First-principles data

GeSi5N8 (space group I-4), O substituting for N (next to 1 Ge and 2 Si), 1 in 16 by PBE0@PBE -> calculated maximum gap around the Fermi energy 1.942 eV, calculated energy of the lowest unoccupied state relative to the highest occupied state 1.800 eV, total magnetization of the cell 0.985 μ_B, maximum atom-resolved spin moment 0.221 μ_B
body-centered cubic molybdenum, (111) surface, 8.1 Å film by spline MEAM (force field) -> surface energy γ 3.22 J m-2; vs expt.: Mo (Im-3m): mean surface energy = 1.96 J/m² (solid at melting point)
SnSi5 (space group Imm2) by LDA (remark: doubtful: the gap is so narrow that the bands may be inverted) -> electron band mass 0.26 m0
Sn₄S₆TeSe (space group No. 6) by PET-OMAD-S+D3(BJ) (machine-learned potential) -> formation energy from the elements -0.48 eV/atom
Cd2SSe (space group R-3m), (11-20) surface, 4.0 Å film by PBEsol -> ionisation energy 5.40 eV
AgCuNi₂Y₄Mg₂ (space group No. 38) by PET-OMat-S (machine-learned potential) -> isotropic aggregate VS 2.060 km s⁻¹, Debye temperature (elastic) 246.8 K
SnSi₄CGe₄ (space group No. 44), (100) surface, 3.8 Å film by PBE (remark: doubtful) -> work function 4.39 eV
K2Hg2BiSb (space group P-6m2), neutral Hg-on-Bi antisite, 24-atom cell by PBE+D4 (remark: doubtful) -> total magnetization of the cell 0.000 μ_B, maximum atom-resolved spin moment 0.000 μ_B